Calculated properties

According to LAK on r2SCAN geometries, an O atom (bonded to 1 In, 1 Ga and 2 Zn at 1.88 to 2.27 Å) in amorphous InGaZnO4 (cooled at 3 K/ps) (defect-free, quenched sample 7) (remark: such values missed their lab check; a learned potential made the glass) has a quadrupole coupling C_Q of ¹⁷O of -2.76 MHz.